{"compound": "the gas-phase silylation VOCl3 + SiH2Cl2 → VO(SiHCl2)Cl2 + HCl", "method": "ωB97X-D3(BJ)", "V-Cl distance (reacting bond in the first reactant) [Å]": 2.12, "V-Cl Mayer bond order (reacting bond in the first reactant)": 1.12, "Hirshfeld charge on the V in the first reactant [e]": 0.45, "H-Si distance (reacting bond in the second reactant) [Å]": 1.47, "H-Si Mayer bond order (reacting bond in the second reactant)": 0.94}